Formula, Space group, System, Theory, Result, measured
Tl3AsSe3, R3m, at a pressure of 2 GPa, GW (G0W0@PBE), computed VBM–CBM gap 0.8 eV, Tl3AsSe3 (R3m) at ambient pressure: band gap 1.3 eV
In3GaSe3S, P3m1, -1.5% biaxial strain in the (0001) plane, PBE+D3(BJ), lowest zone-center optical phonon frequency (negative if imaginary) 18.25 cm^-1, -